When MgAl2GeO6 (space group C2/c) is calculated with r2SCAN + SOC, the spin splitting of the valence band is 0.00 meV, the α (VB spin splitting) is 0.00 eV Å, the spin-splitting energy ΔE (CB) is 0.00 meV and the linear spin-splitting coefficient of the conduction band is 0.00 eV Å. When C11H14BCoF4 (space group Cc) is calculated with r2SCAN + SOC, the spin splitting of the valence band is 0.00 meV and the spin-splitting energy ΔE (CB) is 0.00 meV. When C10H14B2CdCl4N2O4 (space group P-1) is calculated with r2SCAN + SOC, the spin splitting of the valence band is 0.00 meV, the α (VB spin splitting) is 0.00 eV Å, the spin-splitting energy ΔE (CB) is 0.00 meV and the linear spin-splitting coefficient of the conduction band is 0.00 eV Å. We ran r2SCAN + SOC on InGeAsS (space group P3m1) and found that its spin splitting of the valence band is 44 meV, its spin-splitting energy ΔE (CB) is 16 meV and its linear spin-splitting coefficient of the conduction band is 0.62 eV Å. When KHfPS5 (space group C2/m) is calculated with r2SCAN + SOC, the spin splitting of the valence band is 0.00 meV, the α (VB spin splitting) is 0.00 eV Å, the spin-splitting energy ΔE (CB) is 0.00 meV and the linear spin-splitting coefficient of the conduction band is 0.00 eV Å. When SrHgAs2O7 (space group P-1) is calculated with r2SCAN + SOC, the spin splitting of the valence band is 0.00 meV, the α (VB spin splitting) is 0.00 eV Å, the spin-splitting energy ΔE (CB) is 0.00 meV and the linear spin-splitting coefficient of the conduction band is 0.00 eV Å. When Tl2F3 (space group C2/m) is calculated with r2SCAN + SOC, the spin splitting of the valence band is 0.00 meV, the α (VB spin splitting) is 0.00 eV Å, the spin-splitting energy ΔE (CB) is 0.00 meV and the linear spin-splitting coefficient of the conduction band is 0.00 eV Å. When PtGeS (space group Pca21) is calculated with r2SCAN + SOC, the spin splitting of the valence band is 32 meV and the spin-splitting energy ΔE (CB) is 74 meV. We ran r2SCAN + SOC on potassium struvite (KMgPO4·6H2O) and found that its spin splitting of the valence band is 2 meV and its spin-splitting energy ΔE (CB) is 0.00 meV. We ran r2SCAN + SOC on CsLiTl2Cl8 (space group R32) and found that its spin splitting of the valence band is 11 meV, its α (VB spin splitting) is 0.10 eV Å and its spin-splitting energy ΔE (CB) is 0.00 meV. We ran r2SCAN + SOC on Tl2MgSnS4 (space group I-42m) and found that its spin splitting of the valence band is 0.00 meV, its spin-splitting energy ΔE (CB) is 0.00 meV and its linear spin-splitting coefficient of the conduction band is 0.05 eV Å. When CaIn2S4 (space group Imma) is calculated with r2SCAN + SOC, the spin splitting of the valence band is 0.00 meV, the α (VB spin splitting) is 0.00 eV Å, the spin-splitting energy ΔE (CB) is 0.00 meV and the linear spin-splitting coefficient of the conduction band is 0.00 eV Å. When CsNaNbOF5 (space group Pbcn) is calculated with r2SCAN + SOC, the spin splitting of the valence band is 0.00 meV, the α (VB spin splitting) is 0.00 eV Å, the spin-splitting energy ΔE (CB) is 0.00 meV and the linear spin-splitting coefficient of the conduction band is 0.00 eV Å. We ran r2SCAN + SOC on FrNa5P2 (space group Immm) and found that its spin splitting of the valence band is 0.00 meV, its α (VB spin splitting) is 0.00 eV Å, its spin-splitting energy ΔE (CB) is 0.00 meV and its linear spin-splitting coefficient of the conduction band is 0.00 eV Å. We ran r2SCAN + SOC on InSnF7 (space group P21/c) and found that its spin splitting of the valence band is 0.00 meV, its α (VB spin splitting) is 0.00 eV Å, its spin-splitting energy ΔE (CB) is 0.00 meV and its linear spin-splitting coefficient of the conduction band is 0.00 eV Å. We ran r2SCAN + SOC on NaGaWO5 (space group C2/c) and found that its spin splitting of the valence band is 0.00 meV, its α (VB spin splitting) is 0.00 eV Å, its spin-splitting energy ΔE (CB) is 0.00 meV and its linear spin-splitting coefficient of the conduction band is 0.00 eV Å. We ran r2SCAN + SOC on PtGeF6 (space group C2/m) and found that its spin splitting of the valence band is 0.00 meV, its α (VB spin splitting) is 0.00 eV Å, its spin-splitting energy ΔE (CB) is 0.00 meV and its linear spin-splitting coefficient of the conduction band is 0.00 eV Å. When Tl2CdBr2Cl2 (space group Ama2) is calculated with r2SCAN + SOC, the spin splitting of the valence band is 3 meV, the α (VB spin splitting) is 0.12 eV Å, the spin-splitting energy ΔE (CB) is 150 meV and the linear spin-splitting coefficient of the conduction band is 0.75 eV Å. We ran r2SCAN + SOC on TlInS2 (thallium indium disulfide) (space group R-3m) and found that its spin splitting of the valence band is 0.00 meV, its α (VB spin splitting) is 0.00 eV Å, its spin-splitting energy ΔE (CB) is 0.00 meV and its linear spin-splitting coefficient of the conduction band is 0.00 eV Å. When Tl2YBiSe4 (space group P2/m) is calculated with r2SCAN + SOC, the spin splitting of the valence band is 0.00 meV, the α (VB spin splitting) is 0.00 eV Å, the spin-splitting energy ΔE (CB) is 0.00 meV and the linear spin-splitting coefficient of the conduction band is 0.00 eV Å. We ran r2SCAN + SOC on Ca5Ge2N6 (space group C2/c) and found that its spin splitting of the valence band is 0.00 meV, its α (VB spin splitting) is 0.00 eV Å, its spin-splitting energy ΔE (CB) is 0.00 meV and its linear spin-splitting coefficient of the conduction band is 0.00 eV Å. When PON3F2 (space group P-1) is calculated with r2SCAN + SOC, the spin splitting of the valence band is 0.00 meV, the α (VB spin splitting) is 0.00 eV Å, the spin-splitting energy ΔE (CB) is 0.00 meV and the linear spin-splitting coefficient of the conduction band is 0.00 eV Å. We ran r2SCAN + SOC on Na2S5 (space group Pba2) and found that its spin splitting of the valence band is 18 meV and its spin-splitting energy ΔE (CB) is 0.00 meV. When C6H6N4O2 (space group P-1) is calculated with r2SCAN + SOC, the spin splitting of the valence band is 0.00 meV, the α (VB spin splitting) is 0.00 eV Å, the spin-splitting energy ΔE (CB) is 0.00 meV and the linear spin-splitting coefficient of the conduction band is 0.00 eV Å. We ran r2SCAN + SOC on C10H8CdCl2N2 (space group Pban) and found that its spin splitting of the valence band is 0.00 meV, its α (VB spin splitting) is 0.00 eV Å, its spin-splitting energy ΔE (CB) is 0.00 meV and its linear spin-splitting coefficient of the conduction band is 0.00 eV Å. We ran r2SCAN + SOC on PbHfSi2O7 (space group C2) and found that its spin splitting of the valence band is 0.00 meV, its spin-splitting energy ΔE (CB) is 33 meV and its linear spin-splitting coefficient of the conduction band is 0.27 eV Å. When C16H19BrN2O2 (space group P21) is calculated with r2SCAN + SOC, the spin splitting of the valence band is 0.00 meV and the spin-splitting energy ΔE (CB) is 0.00 meV. When La3AuSnS7 (space group P63) is calculated with r2SCAN + SOC, the spin splitting of the valence band is 99 meV, the α (VB spin splitting) is 0.48 eV Å and the spin-splitting energy ΔE (CB) is 8 meV. We ran r2SCAN + SOC on GaIrCl6 (space group C2) and found that its spin splitting of the valence band is 25 meV, its α (VB spin splitting) is 0.21 eV Å and its spin-splitting energy ΔE (CB) is 31 meV. We ran r2SCAN + SOC on Sn5TeSe4 (space group I4) and found that its spin splitting of the valence band is 130 meV and its spin-splitting energy ΔE (CB) is 200 meV. We ran r2SCAN + SOC on NH4LaCl4 (space group I41/a) and found that its spin splitting of the valence band is 0.00 meV, its α (VB spin splitting) is 0.00 eV Å, its spin-splitting energy ΔE (CB) is 0.00 meV and its linear spin-splitting coefficient of the conduction band is 0.00 eV Å. When langasite-type BTGS is calculated with r2SCAN + SOC, the spin splitting of the valence band is 0.00 meV, the spin-splitting energy ΔE (CB) is 0.00 meV and the linear spin-splitting coefficient of the conduction band is 0.06 eV Å.